Simulation summary

Si3Ge (P-4m2) with Be on 6.25% of the Ge sites (7.5×10²⁰ cm⁻³), ordered alloy, periodic array of neutral dopants, at the undoped r2SCAN lattice, no spin-orbit coupling by LAK on r2SCAN geometries (remark: the same calculation in HSE06 missed its lab check) => computed Δ(EC − EV) on doping for the host-like band edges -0.078 eV
Si (Fd-3m) with Zn on 1.56% of the Si sites (7.7×10²⁰ cm⁻³), periodic array of neutral dopants, at the undoped r2SCAN lattice, no spin-orbit coupling by r2SCAN (remark: the same calculation in HSE06 missed its lab check) => computed Δ(EC − EV) on doping for the host-like band edges -0.220 eV
4H-SiC (P63mc) doped with zinc to 1.3×10²¹ cm⁻³ (2.78% of the carbon sites), periodic array of neutral dopants, site beside 4 Si (hexagonal), at the undoped r2SCAN lattice, site symmetry 3m, no spin-orbit coupling by r2SCAN (remark: not checked against measurements; another form is close in energy, and other methods may prefer it) => computed Δ(EC − EV) on doping for the host-like band edges 0.221 eV
BP (F-43m) with a substitutional carbon concentration of 2.7×10²¹ cm⁻³ (6.25% of the phosphorus sublattice), periodic array of neutral dopants, at the undoped r2SCAN lattice, no spin-orbit coupling by r2SCAN (remark: the same calculation in HSE06 missed its lab check) => computed Δ(EC − EV) on doping for the host-like band edges 0.008 eV
Si-doped GaAlAs2 (P-4m2, 1.4×10²¹ cm⁻³, 12.5% of Ga sites substituted), ordered alloy, periodic array of neutral dopants, at the undoped r2SCAN lattice, no spin-orbit coupling by TASK on r2SCAN geometries (remark: the same calculation in HSE06 missed its lab check) => computed Δ(EC − EV) on doping for the host-like band edges -0.116 eV
Zn2SnO4 (P4122) with Si on 6.25% of the Sn sites (7.7×10²⁰ cm⁻³), periodic array of neutral dopants, at the undoped r2SCAN lattice, no spin-orbit coupling by LAK on r2SCAN geometries (remark: the same calculation in HSE06 missed its lab check; other states lie between the host-like edges) => computed Δ(EC − EV) on doping for the host-like band edges -0.009 eV
2H-WSe2:Cl (P63/mmc, 6.25% Se-site substitution, [Cl] = 2.0×10²¹ cm⁻³), bulk layered crystal, periodic array of neutral dopants, at the undoped r2SCAN+rVV10 lattice, no spin-orbit coupling by r2SCAN on r2SCAN+rVV10 geometries (remark: the same calculation in HSE06 missed its lab check) => computed Δ(EC − EV) on doping for the host-like band edges -0.101 eV
Si3Ge (space group P-4m2) in which C replaces 1.56% of the Ge atoms (1.9×10²⁰ cm⁻³), ordered alloy, periodic array of neutral dopants, at the undoped r2SCAN lattice, no spin-orbit coupling by r2SCAN (remark: the same calculation in HSE06 missed its lab check) => computed Δ(EC − EV) on doping for the host-like band edges 0.005 eV
2H-WSe2:V (P63/mmc, 12.5% W-site substitution, [V] = 2.0×10²¹ cm⁻³), bulk layered crystal, periodic array of neutral dopants, at the undoped r2SCAN+rVV10 lattice, no spin-orbit coupling by LAK on r2SCAN+rVV10 geometries (remark: the same calculation in HSE06 missed its lab check) => computed Δ(EC − EV) on doping for the host-like band edges -0.142 eV
Be_B-doped cubic BN (F-43m) at 1.56% B-site occupancy (1.3×10^21 cm^-3), periodic array of neutral dopants, at the undoped r2SCAN lattice, no spin-orbit coupling by TASK on r2SCAN geometries (remark: the same calculation in HSE06 missed its lab check) => computed Δ(EC − EV) on doping for the host-like band edges -0.033 eV
HfS2 (P-3m1) with P on 5.56% of the S sites (1.7×10²¹ cm⁻³), bulk layered crystal, periodic array of neutral dopants, at the undoped r2SCAN+rVV10 lattice, no spin-orbit coupling by TASK on r2SCAN+rVV10 geometries (remark: the same calculation in HSE06 missed its lab check) => computed Δ(EC − EV) on doping for the host-like band edges -0.345 eV
Br-doped CdTe (F-43m, 4.5×10²⁰ cm⁻³, 3.12% of Te sites substituted), periodic array of neutral dopants, at the undoped r2SCAN+rVV10 lattice, no spin-orbit coupling by r2SCAN (remark: the same calculation in HSE06 missed its lab check) => computed Δ(EC − EV) on doping for the host-like band edges -0.052 eV
BAs (F-43m) with Ge on 3.12% of the B sites (1.1×10²¹ cm⁻³), periodic array of neutral dopants, at the undoped r2SCAN lattice, no spin-orbit coupling by TASK on r2SCAN geometries (remark: the same calculation in HSE06 missed its lab check) => computed Δ(EC − EV) on doping for the host-like band edges -0.092 eV
Be-doped InSb (F-43m, 4.5×10²⁰ cm⁻³, 3.12% of In sites substituted), periodic array of neutral dopants, at the undoped r2SCAN+rVV10 lattice, no spin-orbit coupling by HSE06 on r2SCAN geometries (remark: this method missed its lab check) => computed Δ(EC − EV) on doping for the host-like band edges 0.011 eV
Ge-doped BAs (F-43m, 5.7×10²⁰ cm⁻³, 1.56% of B sites substituted), periodic array of neutral dopants, at the undoped r2SCAN lattice, no spin-orbit coupling by LAK on r2SCAN geometries (remark: the same calculation in HSE06 missed its lab check) => computed Δ(EC − EV) on doping for the host-like band edges -0.050 eV
GaSb (F-43m) with a substitutional selenium concentration of 1.1×10²¹ cm⁻³ (6.25% of the antimony sublattice), periodic array of neutral dopants, at the undoped r2SCAN+rVV10 lattice, no spin-orbit coupling by TASK on r2SCAN geometries (remark: the same calculation in HSE06 missed its lab check) => computed Δ(EC − EV) on doping for the host-like band edges -0.230 eV
InP (F-43m) with a substitutional scandium concentration of 1.2×10²¹ cm⁻³ (6.25% of the indium sublattice), periodic array of neutral dopants, at the undoped r2SCAN+rVV10 lattice, no spin-orbit coupling by r2SCAN (remark: the same calculation in HSE06 missed its lab check) => computed Δ(EC − EV) on doping for the host-like band edges 0.291 eV
Si_B-doped cubic BN (F-43m) at 3.12% B-site occupancy (2.7×10^21 cm^-3), periodic array of neutral dopants, at the undoped r2SCAN lattice, no spin-orbit coupling by TASK on r2SCAN geometries (remark: the same calculation in HSE06 missed its lab check) => computed Δ(EC − EV) on doping for the host-like band edges -0.223 eV
2H-WSe2 (P63/mmc) with a substitutional P_Se density of 6.7×10²⁰ cm⁻³ (2.08% of the Se sublattice), bulk layered crystal, periodic array of neutral dopants, at the undoped r2SCAN+rVV10 lattice, no spin-orbit coupling by LAK on r2SCAN+rVV10 geometries (remark: the same calculation in HSE06 missed its lab check) => computed Δ(EC − EV) on doping for the host-like band edges -0.087 eV
Si3Ge (space group P-4m2) in which B replaces 1.04% of the Si atoms (3.8×10²⁰ cm⁻³), ordered alloy, periodic array of neutral dopants, site beside 4 Si, at the undoped r2SCAN lattice, site symmetry -42m, no spin-orbit coupling by HSE06 on r2SCAN geometries (remark: this method missed its lab check; another form is close in energy, and other methods may prefer it) => computed Δ(EC − EV) on doping for the host-like band edges -0.051 eV
B-substituted beta-Ga2O3 (C2/m, Ga-site fraction 1.67%, dopant concentration 6.3×10²⁰ cm⁻³), periodic array of neutral dopants, site beside 4 O, at the undoped r2SCAN lattice, site symmetry m, no spin-orbit coupling by TASK on r2SCAN geometries (remark: the same calculation in HSE06 missed its lab check; another form is close in energy, and other methods may prefer it; other states lie between the host-like edges) => computed Δ(EC − EV) on doping for the host-like band edges 0.017 eV
BP (F-43m) with a substitutional selenium concentration of 2.7×10²¹ cm⁻³ (6.25% of the phosphorus sublattice), periodic array of neutral dopants, at the undoped r2SCAN lattice, no spin-orbit coupling by LAK on r2SCAN geometries (remark: the same calculation in HSE06 missed its lab check) => computed Δ(EC − EV) on doping for the host-like band edges -0.025 eV
Sb-substituted InGaZnO4 (R3m, 25% of the Ga sublattice, 3.1×10²¹ cm⁻³), crystal with Ga and Zn in separate layers, periodic array of neutral dopants, at the undoped r2SCAN lattice, site symmetry m, no spin-orbit coupling by r2SCAN (remark: not checked against measurements; other states lie between the host-like edges) => computed Δ(EC − EV) on doping for the host-like band edges 0.961 eV
2H-WSe2 (P63/mmc) with a substitutional Br_Se density of 6.7×10²⁰ cm⁻³ (2.08% of the Se sublattice), bulk layered crystal, periodic array of neutral dopants, at the undoped r2SCAN+rVV10 lattice, no spin-orbit coupling by LAK on r2SCAN+rVV10 geometries (remark: the same calculation in HSE06 missed its lab check) => computed Δ(EC − EV) on doping for the host-like band edges -0.044 eV
2H-MoTe2 (P63/mmc) with a substitutional Re_Mo density of 4.1×10²⁰ cm⁻³ (3.12% of the Mo sublattice), bulk layered crystal, periodic array of neutral dopants, at the undoped r2SCAN+rVV10 lattice, site symmetry mm2, no spin-orbit coupling by LAK on r2SCAN+rVV10 geometries (remark: not checked against measurements; another form is close in energy, and other methods may prefer it; other states lie between the host-like edges) => computed Δ(EC − EV) on doping for the host-like band edges -0.003 eV
Ga_Mg-doped MgZnO2 (Pmc21) at 12.5% site fraction, 2.6×10²¹ Ga/cm³, ordered alloy, periodic array of neutral dopants, at the undoped r2SCAN lattice, no spin-orbit coupling by HSE06 on r2SCAN geometries (remark: this method missed its lab check) => computed Δ(EC − EV) on doping for the host-like band edges -0.453 eV
Sn-doped AlP (F-43m, 3.8×10²⁰ cm⁻³, 1.56% of Al sites substituted), periodic array of neutral dopants, at the undoped r2SCAN lattice, no spin-orbit coupling by HSE06 on r2SCAN geometries (remark: this method missed its lab check) => computed Δ(EC − EV) on doping for the host-like band edges -0.032 eV
InSb (F-43m) with Ge on 3.12% of the Sb sites (4.5×10²⁰ cm⁻³), periodic array of neutral dopants, at the undoped r2SCAN+rVV10 lattice, no spin-orbit coupling by r2SCAN (remark: the same calculation in HSE06 missed its lab check) => computed Δ(EC − EV) on doping for the host-like band edges -0.032 eV
ZnTe (F-43m) with a substitutional nitrogen concentration of 1.1×10²¹ cm⁻³ (6.25% of the tellurium sublattice), periodic array of neutral dopants, at the undoped r2SCAN+rVV10 lattice, no spin-orbit coupling by TASK on r2SCAN geometries (remark: the same calculation in HSE06 missed its lab check) => computed Δ(EC − EV) on doping for the host-like band edges -0.630 eV
InAlP2 (P-4m2) with Si on 6.25% of the In sites (6.8×10²⁰ cm⁻³), ordered alloy, periodic array of neutral dopants, at the undoped r2SCAN lattice, no spin-orbit coupling by HSE06 on r2SCAN geometries (remark: this method missed its lab check) => computed Δ(EC − EV) on doping for the host-like band edges -0.046 eV
7.6×10²⁰ cm⁻³ Pb-doped SiC (polytype 3C, F-43m, Si-site dopant fraction 1.56%), periodic array of neutral dopants, at the undoped r2SCAN lattice, no spin-orbit coupling by r2SCAN (remark: the same calculation in HSE06 missed its lab check) => computed Δ(EC − EV) on doping for the host-like band edges -0.010 eV
Ge_Sn-doped Zn2SnO4 (P4122) at 25% site fraction, 3.1×10²¹ Ge/cm³, periodic array of neutral dopants, at the undoped r2SCAN lattice, no spin-orbit coupling by HSE06 on r2SCAN geometries (remark: this method missed its lab check; other states lie between the host-like edges) => computed Δ(EC − EV) on doping for the host-like band edges -0.052 eV